optB88-vdW predicts that AuAgTa3 (I4mm) (remark: doubtful: it includes the strain energy of another functional's geometry) has a Ta3Au2–Ta3Ag2 mixing energy (I4/mmm endmembers as reference) of -4.255 meV/atom.